Computed values

## Ni3RhAs8 in P2/m, (110) surface
RPBE results
DFT-RPBE CH3 adsorption energy: 0.54 eV
RPBE adsorption energy of C: 3.80 eV
RPBE adsorption energy difference ΔE_C − ΔE_CH3: 3.26 eV

## NpNiBN (001) surface in P4/nmm, no. 129
RPBE results
DFT-RPBE CH3 adsorption energy: 1.21 eV
RPBE adsorption energy of C: 3.60 eV
RPBE adsorption energy difference ΔE_C − ΔE_CH3: 2.39 eV

## AcIrGaSn2 (110) surface in Cmcm, no. 63
RPBE results
DFT-RPBE CH3 adsorption energy: 0.67 eV
RPBE adsorption energy of C: 3.33 eV
RPBE adsorption energy difference ΔE_C − ΔE_CH3: 2.66 eV

## Rh4P3Te5 (10-11) surface in R3, no. 146
RPBE results
DFT-RPBE CH3 adsorption energy: 0.37 eV

## SmIr2B2 (111) surface in Fddd, no. 70
RPBE results
DFT-RPBE CH3 adsorption energy: 0.26 eV
RPBE adsorption energy of C: 2.32 eV
RPBE adsorption energy difference ΔE_C − ΔE_CH3: 2.06 eV

## ThPt6B2 in P6/mmm, (10-10) surface
RPBE results
DFT-RPBE CH3 adsorption energy: 0.32 eV
RPBE adsorption energy of C: 2.81 eV
RPBE adsorption energy difference ΔE_C − ΔE_CH3: 2.48 eV